DFT results

Crystal & Case & Method & Remark & Result \\
\hline
free-standing Hf0.5Zr0.5O2 slab (parent phase: tetragonal P42/nmc, orientation: (101), cation layers: 5) & indexed on a 3.6 × 3.6 × 5.2 Å cell, Hf and Zr in alternate planes, with 3 HCl taken up on each face per 45 Å² cell & PBEsol on r²SCAN+rVV10 geometries & not checked against measurements; the bare film is only metastable; it may have no barrier to the lower form; only metastable & reaction energy per HCl taken up by the bare film (negative if exothermic) -1.292 eV \\
freestanding (011)-oriented HfO2 thin film 8 cation layers thick, cut from the ferroelectric orthorhombic Pca2_1 phase & polar axis c, with 1 × (O replaced by 2 F) on each face per 37 Å² cell & one-shot HSE06 on r²SCAN+rVV10 orbitals and geometries & not checked against measurements; includes the effect of the field from its faces' net charge; the bare film is only metastable; it may have no barrier to the lower form; only metastable & E_sub per substitution of 2 F for one O on the pristine slab, using HF and producing H2O (negative when energetically favoured) -2.918 eV \\
a free-standing (001) film of 6 cation layers cut from polar orthorhombic (Pca21) ZrO2 & polar axis c, with 1 × (F⁻ added on the positive face and O replaced by F on the negative face) per 27 Å² cell & one-shot HSE06 on r²SCAN+rVV10 orbitals and geometries & not checked against measurements; rough, as the bare film leaves this phase & ΔE_rxn per surface charge pair for bare slab + HF → modified slab + H2O -1.104 eV \\